With DSH, we obtain for S in Cmcm a theoretical minimum direct band gap of 2.351 eV and a median optical transition energy of 4.661 eV. Calculations on Hf4MnPd3 in P4/mmm with PET-OMat-S (machine-learned potential) yield a C44 of 44.28 GPa, a polycrystalline Poisson's ratio ν (Hill average) of 0.395, a longitudinal sound velocity v_l (polycrystalline) of 3.858 km s⁻¹, a S-wave velocity of the polycrystalline material of 1.608 km s⁻¹ and a Debye temperature (elastic) of 208.1 K.